Computed values

crystal, symmetry, system, method, result
NiPtGeSi, Pmn2_1, +1% uniaxial strain parallel to [010], DFT (PBE), a-axis length 3.511 Å; unit-cell edge length b 5.650 Å; cell length c 5.917 Å; D_calc 10.03 g/cm^3; mean nearest-neighbour (NN) spacing 2.425 Å; shortest Ni nearest-neighbour distance 2.388 Å
CoFe3B4, Pm, +3% uniaxial strain parallel to [010], PET-OMat-S (machine-learned potential), mean atomic volume 8.0 Å³ per atom